Compound, System, Method, Remark, Result
CH3C(O)2CHC(CH3)O adsorbed on Mo(110), -, optB88-vdW//rev-vdW-DF2, the same calculation in rev-vdW-DF2 missed its lab check, "formation energy taking CH4(g), H2O(g) and H2(g) as reference states 1.56 eV"
Ru(CH3C(O)CHC(CH2)O) adsorbed on Ru(10-15), -, RPBE//rev-vdW-DF2, the same calculation in rev-vdW-DF2 missed its lab check, formation energy w.r.t. Ru(s) + CH4(g) + H2O(g) + H2(g) 5.78 eV
CH3C(CH)CH2* on the N-terminated ε-TaN(10-11) surface, -, r2SCAN+rVV10//rev-vdW-DF2, the same calculation in rev-vdW-DF2 missed its lab check, "E_f (vs. CH4(g), H2(g)) 2.10 eV"
interstitial F in amorphous InGaZnO4 (cooled at 3 K/ps), "at a site where it rests at charge -1 as a fluoride ion, with F bonded to Ga at 2.00 Å, Ga at 2.05 Å, Fermi level at the conduction band minimum, against ½F2", DD-PBE0, a learned potential made the glass; not checked against measurements; one site in one model, ΔE_f (charge -1) -3.29 eV
CF3CO/Ir(111), -, rev-vdW-DF2, this method missed its lab check, "formation energy (gas-phase reference states: H2O, CH4, HF, H2) 3.64 eV"
SiBrN(CH3)2 adsorbed on tetragonal MoSi2(110) with mixed Mo/Si termination, -, optB88-vdW//rev-vdW-DF2, the same calculation in rev-vdW-DF2 missed its lab check, "formation energy relative to CH4(g), NH3(g), SiH4(g), HBr(g) and H2(g) -0.96 eV"
H atom adsorbed on Rh(111) at a CH3C precoverage of 4.0 nm⁻², slab area 1.01 × 10⁻¹⁴ cm² per cell, r2SCAN+rVV10//rev-vdW-DF2, the same calculation in rev-vdW-DF2 missed its lab check on clean surfaces; the slab's lower magnetic state isn't used, reaction energy of formation from gaseous H2 -0.65 eV; coverage-induced change in adsorption energy from the clean surface (positive if weaker) -0.01 eV
atomic H adsorbed on Ni/Si-terminated NiSi(111) precovered with 1.3 (Cp) per nm², slab area 1.54 × 10⁻¹⁴ cm² per cell, RPBE//rev-vdW-DF2, the same calculation in rev-vdW-DF2 missed its lab check on clean surfaces, reaction energy of formation from gaseous H2 -0.62 eV